At the scalar-relativistic Hartree-Fock level, the Kr + Ba system (two neutral atoms in free space) (lowest electronic state obtained, classical binary collision, repulsive part of the potential only, energy in the centre-of-mass frame) (remark: not checked against measurements) shows a momentum-transfer cross section (at 100 eV) of 6.23 Å², a momentum-transfer cross section (at 300 eV) of 3.64 Å², a momentum-transfer cross section (at 1000 eV) of 1.89 Å² and a momentum-transfer cross section (at 3000 eV) of 0.987 Å².
At the scalar-relativistic LDA level, the Ne + Kr system (two neutral atoms in free space) (lowest electronic state obtained, classical binary collision, repulsive part of the potential only, energy in the centre-of-mass frame) (remark: the same calculation in r2SCAN missed its lab check on noble gases' repulsion below 80 eV) shows a momentum-transfer cross section (at 100 eV) of 3.01 Å², a momentum-transfer cross section (at 300 eV) of 1.73 Å², a momentum-transfer cross section (at 1000 eV) of 0.847 Å² and a momentum-transfer cross section (at 3000 eV) of 0.381 Å².
At the scalar-relativistic CCSD(T) level, an isolated pair of neutral K and Hf atoms (lowest electronic state found, classical scattering by the repulsive part of the potential, by centre-of-mass energy) (remark: not checked against measurements) shows a momentum-transfer cross section (at 100 eV) of 4.38 Å², a momentum-transfer cross section (at 300 eV) of 2.63 Å² and a momentum-transfer cross section (at 1000 eV) of 1.40 Å².
According to scalar-relativistic MP2, the Li + Au system (two neutral atoms in free space) (lowest electronic state obtained, classical binary collision, repulsive part of the potential only, energy in the centre-of-mass frame) (remark: not checked against measurements) has a momentum-transfer cross section (at 100 eV) of 2.20 Å², a momentum-transfer cross section (at 300 eV) of 1.19 Å², a momentum-transfer cross section (at 1000 eV) of 0.542 Å² and a momentum-transfer cross section (at 3000 eV) of 0.230 Å².
According to scalar-relativistic MP2, the Be + F system (two neutral atoms in free space) (lowest electronic state obtained, classical binary collision, repulsive part of the potential only, energy in the centre-of-mass frame) (remark: not checked against measurements) has a momentum-transfer cross section (at 100 eV) of 1.15 Å², a momentum-transfer cross section (at 300 eV) of 0.528 Å², a momentum-transfer cross section (at 1000 eV) of 0.177 Å² and a momentum-transfer cross section (at 3000 eV) of 0.0559 Å².
According to scalar-relativistic PBE0, an isolated pair of neutral Rb and Ag atoms (lowest electronic state found, classical scattering by the repulsive part of the potential, by centre-of-mass energy) (remark: not checked against measurements) has a momentum-transfer cross section (at 100 eV) of 4.80 Å², a momentum-transfer cross section (at 300 eV) of 3.07 Å², a momentum-transfer cross section (at 1000 eV) of 1.74 Å² and a momentum-transfer cross section (at 3000 eV) of 0.911 Å².
According to scalar-relativistic MP2, the La + Lu system (two neutral atoms in free space) (lowest electronic state obtained, classical binary collision, repulsive part of the potential only, energy in the centre-of-mass frame) (remark: not checked against measurements; far from CCSD(T), as second order isn't enough) has a momentum-transfer cross section (at 100 eV) of 5.58 Å², a momentum-transfer cross section (at 300 eV) of 3.63 Å² and a momentum-transfer cross section (at 1000 eV) of 2.09 Å².
According to scalar-relativistic PBE0, the Si + Sc system (two neutral atoms in free space) (lowest electronic state obtained, classical binary collision, repulsive part of the potential only, energy in the centre-of-mass frame) (remark: not checked against measurements) has a momentum-transfer cross section (at 100 eV) of 3.25 Å², a momentum-transfer cross section (at 300 eV) of 1.84 Å², a momentum-transfer cross section (at 1000 eV) of 0.799 Å² and a momentum-transfer cross section (at 3000 eV) of 0.351 Å².